{"formula": "Na4Al3Ge3O12Br sodalite", "xc": "r2SCAN", "mean Bader atomic volume of sodium [Å³]": 9.6, "mean Bader atomic volume of aluminum [Å³]": 3.6, "mean Bader atomic volume of germanium [Å³]": 8.0, "mean Bader atomic volume of oxygen [Å³]": 19.8, "mean Bader atomic volume of bromine [Å³]": 54.8}